Simulation summary

According to PBEsol, tetragonal Bi₃Cu₄Rb (space group P4/mmm) (remark: doubtful) has a density of electronic states g(E) within roughly 0.2 eV on either side of the Fermi level of 0.274 states/eV per atom.
According to PBEsol, orthorhombic Ni₄Ti₃Ge₄ (space group Immm) (-1% isotropic strain within the (001) plane) has a theoretical energy band gap of 0.00 eV.
According to LDA, tetragonal AgPt₅ (space group P4/mmm) (-0.8% isotropic strain within the (100) plane) has an average volume per atom of 14.8 Å³ per atom.
According to LDA, trigonal Ag₂SrSeTe (space group P3m1) (+3% isotropic strain within the (101̄0) plane) has an average volume per atom of 25.6 Å³ per atom.